DFT results

formula, space group, case, functional, result
Li3TaNb2Co3Al3, #44, -, PBEsol, transverse speed of sound in a polycrystal 3.848 km/s; elastic Debye temperature 542.9 K
ZrV2B2, #139, "(100) face, film 8.5 angstroms in thickness", r2SCAN, density of states within about 0.2 eV of the Fermi level 0.774 states/eV per atom